[r2SCAN+rVV10] IrAsS [Pbca]: formation energy = -0.69 eV/atom
[r²SCAN] Mn2Fe2AsS [Cmcm] (remark: the magnetic order is undecided): magnetic moment per atom = 1.06 μ_B/atom
[Boltzmann equation in r2SCAN+U] MgNiMnF6 [Pmn21], temperature: 300 (remark: without scattering by spins): average κ_lat (r2SCAN+U, 300 K) = 7.40 W m-1 K-1, smallest principal value of the lattice thermal conductivity tensor at 300 K from the Boltzmann transport equation with r²SCAN+U = 4.81 W m-1 K-1, ratio of κph along the most conductive direction to that along the least conductive (300 K, Boltzmann equation, r²SCAN+U) = 2.34
[r2SCAN with independent particles and HSE06's gap, at long wavelengths] YHfZrPt2AuSb4 [I212121]: Δn(ω→0) in the IPA = 0.192, static refractive index in the independent-particle approximation = 4.92
[r2SCAN+rVV10] Sn3GeSe4 [Pm]: average volume per atom = 26.3 Å³/atom
[r2SCAN+rVV10] InSi2P [Pca21]: shear elastic modulus = 48 GPa, Young's modulus = 120 GPa
[r²SCAN] antiperovskite Fe3PdN, (111) surface: vacuum work function = 5.18 eV
[r²SCAN] NiRh3Si8 [Pm-3m]: D_calc = 5.67 g/cm3, energy above the lowest-energy combination of other phases = 25 meV atom⁻¹, cohesive energy = 5.35 eV/atom, N(EF) = 0.20 per eV per atom
[DD-r2SCANH with spin-orbit coupling] beryllium tungstate [F-43m]: energy by which the lowest direct gap exceeds the band gap with the DD-r2SCANH functional = 0.32 eV
[Boltzmann equation in r2SCAN+U, with Sc's mass set to 27] rhombohedral copper scandium oxide, temperature: 300, grain: 20, mass of: Sc, mass: 27.0: κl,avg (grain size 20 nm, T = 300 K, BTE/r2SCAN+U, mass of one species changed) = 10.48 W m-1 K-1
[r²SCAN] bismuth tribromide [R-3c]: formation energy = -0.80 eV/atom [experimental value: BiBr3 (P21/c): formation enthalpy -276.1 kJ/mol (298 K)]
[r2SCAN+rVV10] Cd4Mn5Te9 [I-4m2]: bulk modulus B0 = 42 GPa
[r2SCAN, from the optical spectrum] Sr6NiIn2 [P-62m]: ħω_p (Drude) = 1.85 eV
[r2SCAN+U] vanadium oxyphosphate [C2]: formation energy = -2.37 eV/atom [experimental value: VO(PO4) (phase not stated): formation enthalpy -2.4556 eV/atom (298 K)]
[r²SCAN] CaTa2SbO3N3 [R3]: D_calc = 7.91 g/cm3, energy above the lowest-energy combination of other phases = 251 meV atom⁻¹, cohesive energy = 6.10 eV/atom
[r²SCAN] MnFe2GeN [I4/mcm]: magnetic moment per atom = 0.40 μ_B/atom
[optB86b-vdW] InSb2Te4 [R-3m]: formation energy = -0.15 eV/atom
[r²SCAN] La2Ni2I [C2]: phonon-limited electrical resistivity at 300 K in the lowest-resistivity direction = 101.84 μΩ·cm, maximum-to-minimum directional resistivity ratio = 12.63, r2SCAN electron-phonon resistivity at 77 K in the Ziman approximation = 33.76 μΩ·cm, temperature coefficient of the phonon-limited resistivity at 300 K in r2SCAN = 0.347 % per K, r2SCAN Drude scattering time τ at 300 K = 9.5 fs, plasma energy ħω_p (r2SCAN) = 1.75 eV
[r²SCAN] Mg3Cu8Sn [R3m]: D_calc = 6.85 g/cm3, energy above the lowest-energy combination of other phases = 10 meV atom⁻¹, cohesive energy = 3.41 eV/atom, N(EF) = 0.38 per eV per atom
[r²SCAN] Ti3N [R-3c]: formation energy = -1.07 eV/atom
[r²SCAN] Sc2BiSb [R-3m]: D_calc = 6.65 g/cm3, energy above the lowest-energy combination of other phases = 9 meV atom⁻¹, cohesive energy = 4.20 eV/atom, N(EF) = 0.15 per eV per atom
[r²SCAN] AlCr(BO3)2 [C2/m], (110) surface: IP = 6.23 eV
[r²SCAN] akimotoite (magnesium metasilicate) [R-3]: bulk modulus B0 = 212 GPa [experimental value: bulk modulus 212 GPa (ilmenite structure, 298 K, adiabatic)]
[r²SCAN] Sc8O7 [Fm-3m]: formation energy = -2.92 eV/atom
[an independent-particle absorption spectrum (r2SCAN+rVV10, shifted to HSE06's gap)] aluminium telluride [Imm2]: calculated offset of the absorption edge above Eg = 0.46 eV, optical birefringence at 589 nm = 0.030, optical constant n at 589 nm = 2.96
[r2SCAN+rVV10] K3TaSeS3 [R3c]: shear elastic modulus = 8 GPa, Young's modulus = 21 GPa
[r²SCAN] Fe3Te [Pmmn]: average volume per atom = 17.6 Å³/atom
[r2SCAN+U] Na3Ga2V3O12 [C2/c]: magnetic moment per atom = 0.00 μ_B/atom
[r²SCAN] BaBi7O [P-3m1]: magnetic moment per atom = 0.00 μ_B/atom
[r²SCAN] kesterite AZTS: magnetic moment per atom = 0.00 μ_B/atom
[phonons at Γ and the response to a field (r2SCAN+rVV10)] BiGaGe2Te6 [R3], temperature: 600, bands: hse06, carriers: holes, doping: 19: AMSET input static dielectric constant ε0 = 26.9, effective PO phonon energy ħω_PO = 15 meV
[HSE] InSbO4 [P21/c]: calculated band gap = 2.74 eV